Calculated properties

According to r2SCAN, Mo replacing Ti in β-Al₂TiO₅ (space group #63) (site fraction 1/6) has a net spin moment of the cell of 2 μB.

According to r2SCAN, Mg₅Sc₃ (space group #139) has a density of states within about 0.4 eV of the Fermi level of 0.791 states/eV per atom.

At the MS1 level, Be₂SnSiSb₄ (space group #82) (remark: doubtful: the gap is so narrow that the bands may be inverted) shows a mean electron mass of 0.26 m_e.

At the r2SCAN level, W substituting for Mo in Mo2AsP (space group P-6m2) (1 in 18) shows a substitution energy of 0.62 eV.